Q: What does vdW-DF3-opt2 give for NbSiTe (P4/nmm, #129)?
A: The formation energy is -0.5 eV per atom.

Q: What does r2SCAN+rVV10 give for PbBiO2Cl (I4mm)?
A: The formation energy is -1.5 eV per atom.

Q: What does DFT (r2SCAN) give for O3-NaScO$_2$?
A: The formation energy is -3.1 eV per atom.

Q: What does r2SCAN+rVV10 give for KBr$_3$ (Pbca, #61)?
A: The formation energy is -1.0 eV per atom.

Q: What does DFT (r2SCAN) give for Ba$_6$B$_{14}$O$_{27}$ (C2, #5)?
A: The formation energy is -2.8 eV per atom.

Q: What does DFT (r2SCAN) give for LiNbWO$_6$ (P3, #143)?
A: The formation energy is -2.6 eV per atom.

Task: estimate the DFT (PBE) result for ScZrHg (I4mm, #107).
Answer: formation energy -0.3 eV per atom

Task: estimate the DFT (r2SCAN) result for ThCu2P2 (P-3m1).
Answer: formation energy -0.9 eV per atom

Q: What does DFT (r2SCAN) give for MgGa2Ge2O8 (P-3)?
A: The formation energy is -2.1 eV per atom.

Task: estimate the r2SCAN+rVV10 result for Li$_2$RhSb (F$\bar{4}$3m, #216).
Answer: formation energy -0.6 eV per atom

Task: estimate the r2SCAN+rVV10 result for 2H-WTe$_2$.
Answer: formation energy -0.1 eV per atom
Measurements on WTe2 (Pmn21) find a formation enthalpy of -38 kJ/mol (single crystal, 298.15 K, fluorine combustion calorimetry).

Q: What does r2SCAN+D4 give for HgAl2S4 (I-4)?
A: The formation energy is -1.0 eV per atom.

Task: estimate the DFT (r2SCAN) result for TiMnCoPd (F$\bar{4}$3m, #216).
Answer: formation energy -0.4 eV per atom

Task: estimate the DFT (r2SCAN) result for UCo (I213).
Answer: formation energy -0.1 eV per atom

Task: estimate the r2SCAN+rVV10 result for SrSiN$_2$ (P2$_1$/c, #14).
Answer: formation energy -1.5 eV per atom

Q: What does DFT (r2SCAN) give for AgInTe$_2$ (R$\bar{3}$m, #166)?
A: The formation energy is -0.3 eV per atom.
When AgInTe2 (I-42d) is measured, the formation enthalpy is -123 kJ/mol.

Q: What does DFT (r2SCAN) give for O3-NaTiS$_2$?
A: The formation energy is -1.6 eV per atom.

Task: estimate the DFT (PBEsol) result for Ti$_4$Pt$_3$ (P4/mmm, #123).
Answer: formation energy -0.6 eV per atom

Task: estimate the DFT (r2SCAN) result for Y2S (R-3m).
Answer: formation energy -1.5 eV per atom

Task: estimate the DFT (r2SCAN) result for Ti3CdB4 (R-3m).
Answer: formation energy -0.8 eV per atom

Q: What does r2SCAN+rVV10 give for Al3BC3 (P63/mmc)?
A: The formation energy is -0.2 eV per atom.

Task: estimate the DFT (r2SCAN) result for Y$_3$Zn$_4$Te (R$\bar{3}$m, #166).
Answer: formation energy -0.7 eV per atom

Task: estimate the DFT (r2SCAN) result for Sr$_4$As$_2$O (I4/mmm, #139).
Answer: formation energy -1.9 eV per atom

Task: estimate the DFT (PBEsol) result for MgBeSi (P$\bar{6}$m2, #187).
Answer: formation energy 0.0 eV per atom

Task: estimate the DFT (r2SCAN) result for PaPt2 (I4/mmm).
Answer: formation energy -1.2 eV per atom

Task: estimate the DFT (r2SCAN) result for Pa$_7$Fe (Cmcm, #63).
Answer: formation energy 0.0 eV per atom

Q: What does hybrid DFT (HSE06) give for BaCd$_2$P$_2$ (P$\bar{3}$m1, #164)?
A: The formation energy is -0.7 eV per atom.

Task: estimate the hybrid DFT (HSE06) result for LiCu$_3$O$_2$ (Pccm, #49).
Answer: formation energy -0.9 eV per atom

Task: estimate the r2SCAN+rVV10 result for WReTe$_2$ (Pm, #6).
Answer: formation energy -0.1 eV per atom

Q: What does optB86b-vdW give for Zr$_5$HTe$_4$ (I4/m, #87)?
A: The formation energy is -0.9 eV per atom.

Q: What does DFT (r2SCAN) give for K$_2$Ta$_2$WO$_9$ (P3, #143)?
A: The formation energy is -2.7 eV per atom.

Q: What does DFT (r2SCAN) give for SrHf$_3$S$_6$ (C2/m, #12)?
A: The formation energy is -1.9 eV per atom.